Computed values

(010) orthorhombic nickel germanide surface, 5.1 Å film; GGA-PBEsol; density of states within about 0.4 eV of the Fermi level 0.549 states/eV per atom
6R-tantalum disulfide; OFR2; density of states within about 0.4 eV of the Fermi level 0.522 states/eV per atom
tetragonal FeAlSi in I4mm, neutral Fe antisite on the Al site, 27-atom cell; OFR2; density of states within about 0.4 eV of the Fermi level 0.237 states/eV per atom; spin polarisation near the Fermi level 14.27 %; net spin moment of the cell 9.919 μB; largest spin moment on one atom 2.062 μB
SrLa2Ag in P4mm, Y substituting for Sr, 1 in 8; HSE06; density of states within about 0.4 eV of the Fermi level 1.029 states/eV per atom
V4Al5 in I4/mmm; r²SCAN; density of states within about 0.4 eV of the Fermi level 0.650 states/eV per atom; shear modulus (Hill average) 63.43 GPa; Young's modulus (Hill average) 166.1 GPa; elastic constant C11 259.0 GPa; elastic constant C12 54.30 GPa; elastic constant C13 120.7 GPa
trigonal Ca₂Pd₆Ge₃ in P31m; GGA-PBEsol; density of states within about 0.4 eV of the Fermi level 0.464 states/eV per atom
orthorhombic WRuCu₂Al₆ in Amm2; r²SCAN; density of states within about 0.4 eV of the Fermi level 0.441 states/eV per atom
cubic Y₆Al₂N in Fm3̄m, neutral N vacancy, 36-atom cell; MS-PBEl; density of states within about 0.4 eV of the Fermi level 0.835 states/eV per atom
VF3 in Pm-3m, neutral V vacancy, 32-atom cell; r²SCAN+D3(BJ); density of states within about 0.4 eV of the Fermi level 0.313 states/eV per atom; spin polarisation near the Fermi level 100 %; net spin moment of the cell 11 μB; largest spin moment on one atom 1.735 μB
Pd3Ge in I4/mcm, Li substituting for Pd (13-fold site), 1 in 24; HSEsol; density of states within about 0.4 eV of the Fermi level 0.208 states/eV per atom
trigonal Sn₃Ge₂Se₁₀ in P3̄m1; OFR2; density of states within about 0.4 eV of the Fermi level 0.292 states/eV per atom
cubic FeNiRh₄S₈ in F4̄3m; r²SCAN; density of states within about 0.4 eV of the Fermi level 0.540 states/eV per atom; energy of mixing from FeRh2S4 and NiRh2S4 in the Fd-3m structure -7.526 meV/atom
orthorhombic Hf₄Cu₄Ge₂Si₂Bi₃Sb in Fmm2; r²SCAN+SOC; density of states within about 0.4 eV of the Fermi level 0.234 states/eV per atom
FePtPdCu in I-4m2, neutral Pd vacancy, 32-atom cell; GGA-PBEsol; density of states within about 0.4 eV of the Fermi level 0.603 states/eV per atom; spin polarisation near the Fermi level -46.00 %; net spin moment of the cell 30.61 μB; largest spin moment on one atom 3.219 μB
hexagonal CrNiP in P6̄2m, As substitutional on P (9-fold site), 1 in 9; GGA-PBEsol; density of states within about 0.4 eV of the Fermi level 0.901 states/eV per atom; spin polarisation near the Fermi level -4.91 %; net spin moment of the cell 10.3 μB; largest spin moment on one atom 1.164 μB
VRhSb in F-43m; GGA-PBEsol; density of states within about 0.4 eV of the Fermi level 0.947 states/eV per atom; spin polarisation near the Fermi level 87.31 %; largest spin moment on one atom 1.105 μB
tetragonal Ca₈As₅S in I4̄, neutral As vacancy (site 1 of 2), 28-atom cell; LDA; density of states within about 0.4 eV of the Fermi level 0.102 states/eV per atom
cubic RhPtSi in F4̄3m; LDA; density of states within about 0.4 eV of the Fermi level 0.316 states/eV per atom
tetragonal CrGeO₄ in I4₁md; BEEF-vdW; density of states within about 0.4 eV of the Fermi level 0.203 states/eV per atom; spin polarisation near the Fermi level 99.70 %; largest spin moment on one atom 2.055 μB
tetragonal La₉ScSn₂ in P4/mmm, neutral La vacancy (site 3 of 4), 24-atom cell; LDA; density of states within about 0.4 eV of the Fermi level 1.294 states/eV per atom
AuGa in Pnma, Pt substituting for Au, 1 in 16; HSE06; density of states within about 0.4 eV of the Fermi level 0.216 states/eV per atom
V6RhGa in Pm-3, neutral V vacancy, 32-atom cell; HSE06; density of states within about 0.4 eV of the Fermi level 0.680 states/eV per atom
Cu8Al3 in C2/m, Pb substituting for Al (next to 1 Al and 11 Cu), 16.7% Pb; HSE06; density of states within about 0.4 eV of the Fermi level 0.213 states/eV per atom
tetragonal TaW₂Mo₅ in I4/mmm, neutral W vacancy, 32-atom cell; r²SCAN+SOC; density of states within about 0.4 eV of the Fermi level 0.562 states/eV per atom